Computed values

PET-OMat-S+D3(BJ) (machine-learned potential) predicts that Rb3K2LiAs2 [R-3m] has a K_0 of 16 GPa.

MACE-MPA-0 (machine-learned potential) gives Cu₂CrGeSe₄ [Pmn2₁] a formation energy of -0.23 eV atom⁻¹.

PET-OMAD-S (machine-learned potential) gives Sr₈CuN₄ [R-3m] a single-crystal elastic constant C44 of 7.75 GPa, a Voigt-Reuss-Hill Poisson ratio ν_VRH of 0.273, an aggregate compressional wave velocity V_P of 3.389 km/s, a polycrystalline transverse sound velocity of 1.895 km/s and a Debye temperature (elastic) of 208.8 K.

PBEsol predicts that Al₂Ga₃N₃As₂ [C2] (+1.5% biaxial strain in the (001) plane) has a conduction-band effective mass of 0.11 mₑ.